First-principles data

Task: estimate the rev-vdW-DF2 result for adsorbed H2 on Si-terminated NiSi2(111).
Answer: H-H bond length within the adsorbate 0.75 Å

Task: estimate the rev-vdW-DF2 result for H2 adsorbed on Al/Ni-terminated NiAl(110) precovered with 8.5 Cl per nm² (0.94 nm² cell).
Answer: H-H bond length within the adsorbate 0.75 Å